Simulation summary

Mg2Zn2Se3Te (No. 8) by r2SCAN -> formation energy from the elements -1.0 eV/atom
GaAl6P4As3 (No. 160), neutral As monovacancy (site 1 of 3), pure-element reservoirs, 42-atom supercell by r2SCAN -> ΔE_f 4.4 eV
YHfNi (No. 129), neutral Ni monovacancy, 24 atoms/cell by PBEsol -> D(E) averaged from about 0.4 eV below to about 0.4 eV above E_F 0.968 states/eV per atom
VTaC2 (No. 143), neutral vanadium monovacancy (6-fold site), 36 atoms/cell by r2SCAN -> D(E) averaged from about 0.4 eV below to about 0.4 eV above E_F 0.357 states/eV per atom
Ti3GeO8 (P-4m2), neutral O vacancy (site 2 of 4), 48-atom cell by PBEsol (remark: doubtful) -> net magnetic moment of the simulation cell (spin only) 0.365 μB, maximum spin magnetic moment on a single atom 0.038 μB
In2BP3 (No. 119) by MACE-MPA-0 (machine-learned potential) -> Voigt–Reuss–Hill shear modulus 25.41 GPa, Young's modulus E in the Hill approximation 68.31 GPa, C11 110.1 GPa, C12 29.22 GPa, C13 69.84 GPa, C33 128.3 GPa
Mn2Fe3Ni7 (No. 22) by MACE-MPA-0 (machine-learned potential) -> bulk modulus B 171 GPa
Mn2Co21B6 (No. 225) by PBEsol -> formation energy from the elements -0.2 eV/atom
Ga2Al3N2P3 (No. 1), neutral P monovacancy (site 1 of 3), 30 atoms/cell by r2SCAN -> net magnetic moment of the simulation cell (spin only) 1 μB, maximum spin magnetic moment on a single atom 0.126 μB
SrB2PbS6 (No. 2) by PBEsol -> volume per atom 23 Å³/atom
CaGa2Al (No. 62), neutral Ga interstitial, pure-element reservoirs, 32-atom supercell by optPBE-vdW (remark: doubtful: it includes the strain energy of another functional's geometry) -> ΔE_f 0.9 eV
ordered AlSb0.5P0.5 (No. 115) by r2SCAN -> Voigt–Reuss–Hill shear modulus 40.50 GPa, Young's modulus E in the Hill approximation 101.8 GPa, frequency of the highest optical mode at Γ in the computed cell 387.2 cm⁻¹, enthalpy of mixing ΔH_mix from the F-43m end members AlP and AlSb 77.56 meV per atom, Hill-averaged Poisson ratio 0.257, longitudinal wave speed c_L in a polycrystal 5.968 km s⁻¹
IrCo2NiGa4 (No. 166), (10-10) surface plane, thickness t = 4.7 Å by PBEsol -> net magnetic moment μ 0.1 μB/atom
YSbS3 (No. 11), (010) surface plane, thickness t = 6.1 Å by PBEsol -> ionization energy 5.6 eV
YNbN2O (No. 26), (010) surface plane, thickness t = 18.5 Å by PBEsol -> ionization energy 5.3 eV
Ca4Au5In (P4/mmm) by PET-MAD-S 1.6 (machine-learned potential) -> formation energy from the elements -0.7 eV/atom